Simulation summary

CsPRaSe4 (P21/m) by r2SCAN+rVV10 → electric field gradient Vzz at Cs -6.50 ×10²¹ V/m², Cs-site field-gradient asymmetry parameter 0.23, magnitude of the Cs quadrupole coupling constant 0.539 MHz, frequency of the uppermost Cs NQR line 0.115 MHz, electric field gradient Vzz at Ra -12.7 ×10²¹ V/m², Ra-site field-gradient asymmetry parameter 0.24
IO4PbRe (Pmn21) by DFT (r2SCAN) → electric field gradient Vzz at Pb -8.41 ×10²¹ V/m², Pb-site field-gradient asymmetry parameter 0.90, electric field gradient Vzz at Re 8.94 ×10²¹ V/m², Re-site field-gradient asymmetry parameter 0.02, magnitude of the Re quadrupole coupling constant 419 MHz, frequency of the uppermost Re NQR line 126 MHz
PbRhPuO6 (P-31c) by r2SCAN+U → electric field gradient Vzz at Pb -12.5 ×10²¹ V/m², Pb-site field-gradient asymmetry parameter 0.00, electric field gradient Vzz at Rh -3.53 ×10²¹ V/m², Rh-site field-gradient asymmetry parameter 0.00, electric field gradient Vzz at O -7.18 ×10²¹ V/m², O-site field-gradient asymmetry parameter 0.64
LaRhSc (P4/nmm) by DFT (r2SCAN) → electric field gradient Vzz at La 13.4 ×10²¹ V/m², La-site field-gradient asymmetry parameter 0.00, magnitude of the La quadrupole coupling constant 66.6 MHz, frequency of the uppermost La NQR line 14.3 MHz, electric field gradient Vzz at Sc 2.04 ×10²¹ V/m², Sc-site field-gradient asymmetry parameter 0.00
Na2PaScSe4 (P2/m) by DFT (r2SCAN) → electric field gradient Vzz at Sc -0.36 ×10²¹ V/m², Sc-site field-gradient asymmetry parameter 0.48, magnitude of the Sc quadrupole coupling constant 1.90 MHz, frequency of the uppermost Sc NQR line 0.397 MHz
Sr4Pd5ZnP6 (Immm) by DFT (r2SCAN) → electric field gradient Vzz at Zn 3.69 ×10²¹ V/m², Zn-site field-gradient asymmetry parameter 0.01, magnitude of the Zn quadrupole coupling constant 10.9 MHz, frequency of the uppermost Zn NQR line 3.26 MHz
Y2ZrPd3Al3 (Amm2) by DFT (r2SCAN) → electric field gradient Vzz at Y 2.52 ×10²¹ V/m², Y-site field-gradient asymmetry parameter 0.13, electric field gradient Vzz at Zr -2.62 ×10²¹ V/m², Zr-site field-gradient asymmetry parameter 0.73, magnitude of the Zr quadrupole coupling constant 11.1 MHz, frequency of the uppermost Zr NQR line 3.08 MHz
RbAgSeCl6 (P312) by r2SCAN+rVV10 → electric field gradient Vzz at Rb -1.85 ×10²¹ V/m², Rb-site field-gradient asymmetry parameter 0.00, magnitude of the Rb quadrupole coupling constant 5.99 MHz, frequency of the uppermost Rb NQR line 2.99 MHz, electric field gradient Vzz at Ag 2.56 ×10²¹ V/m², Ag-site field-gradient asymmetry parameter 0.00
C17H18OS2 (Iba2) by r2SCAN+rVV10 → electric field gradient Vzz at O -17.3 ×10²¹ V/m², O-site field-gradient asymmetry parameter 0.27, magnitude of the O quadrupole coupling constant 10.7 MHz, frequency of the uppermost O NQR line 3.16 MHz, electric field gradient Vzz at S -26.5 ×10²¹ V/m², S-site field-gradient asymmetry parameter 0.60
Cs2MnTiSe4 (Fddd) by r2SCAN+rVV10 → electric field gradient Vzz at Cs 5.29 ×10²¹ V/m², Cs-site field-gradient asymmetry parameter 0.60, magnitude of the Cs quadrupole coupling constant 0.439 MHz, frequency of the uppermost Cs NQR line 0.091 MHz, electric field gradient Vzz at Mn -3.28 ×10²¹ V/m², Mn-site field-gradient asymmetry parameter 0.25
Cl6SnTh (P-31c) by r2SCAN+rVV10 → electric field gradient Vzz at Th -2.68 ×10²¹ V/m², Th-site field-gradient asymmetry parameter 0.00, magnitude of the Th quadrupole coupling constant 201 MHz, frequency of the uppermost Th NQR line 60.4 MHz, electric field gradient Vzz at Sn -0.39 ×10²¹ V/m², Sn-site field-gradient asymmetry parameter 0.00
C4H4KN3O5 (P21/c) by r2SCAN+rVV10 → electric field gradient Vzz at K -1.34 ×10²¹ V/m², K-site field-gradient asymmetry parameter 0.93, magnitude of the K quadrupole coupling constant 1.96 MHz, frequency of the uppermost K NQR line 1.11 MHz